Simulation summary

formula  symmetry  case  functional  result
Zr5CTe3  C2/m  non-spin-polarized  r²SCAN  density 5.84 g/cm³; cohesive energy 5.59 eV/atom; states at Fermi level 0.61 per eV per atom
Na2Mn2Si2O7  P2_1/c  -  r²SCAN+U  density 3.23 g/cm³; energy above competing phases 3 meV/atom